At the r2SCAN meta-GGA level, monoclinic Ca2MgO3 (P2/m) shows a net magnetization of 0.00 Bohr magnetons per atom.
According to r2SCAN+U, orthorhombic Zn3VO5 (Pca21) (remark: the magnetic order is undecided) has a net magnetization of 0.11 Bohr magnetons per atom.
At the r2SCAN+rVV10 level, triclinic GeV3OS4 (P-1) shows a mean atomic volume of 16.4 Å³ per atom.
According to r2SCAN+rVV10, tetragonal Bi2IrVTe6 (I4/mmm) has a net magnetization of 0.00 Bohr magnetons per atom.
At the r2SCAN meta-GGA level, tetragonal Sr2Co2N3 (P-4m2) shows a net magnetization of 0.00 Bohr magnetons per atom.
At the r2SCAN meta-GGA level, monoclinic HfZr2N4 (C2/m) shows a D_calc of 7.38 g/cm3, an energy above the lowest-energy combination of other phases of 10 meV per atom and a cohesive energy Ec of 7.09 eV per atom.
At the r2SCAN+rVV10 level, triclinic Au2IrWSe6 (P-1) shows a D_calc of 8.97 g/cm3, an energy above the lowest-energy combination of other phases of 56 meV per atom and a cohesive energy Ec of 4.29 eV per atom.
According to r2SCAN+DMFT at 600 K with a fixed double counting, monoclinic Ni2Pd7Sb (C2/m) (double counting: fixed, bands: r2scan, kelvin: 600) has a magnetic-ion contribution to the states at the poorer edge of the DMFT gap (0 if there is no gap or a wide band sets it) of 0.00 %.